{"compound": "cubic Ti2PbSrO6", "space_group": "Fm-3m, cubic", "system": "constrained to the BaSrTi2O6 lattice", "method": "PBEsol", "νH": 0.254, "isotropic aggregate VP [km s⁻¹]": 6.779, "aggregate shear-wave velocity VS [km s⁻¹]": 3.894, "θD from elastic constants [K]": 558.5}
{"compound": "MgW", "space_group": "Cmmm", "method": "PBEsol", "a-axis length [Å]": 3.355, "unit cell dimension b [Å]": 4.218, "c-axis length [Å]": 4.698, "D_calc [g/cm^3]": 10.40, "average distance from each atom to its closest neighbor [Å]": 2.695, "shortest Mg–X distance (X in the first shell) [Å]": 2.695}
{"compound": "monoclinic PbSe2O5", "space_group": "P2_1/c, monoclinic", "system": "uniaxial strain ∥ [010]: -1.5%", "method": "r²SCAN", "distance from Se to its farthest first-shell neighbor [Å]": 1.855, "average transverse strain [%]": 0.326}
{"compound": "trigonal Sn3In7Pd2", "space_group": "P3m1, trigonal", "method": "PBEsol", "N(E) within ~0.4 eV of EF [states/eV per atom]": 0.456}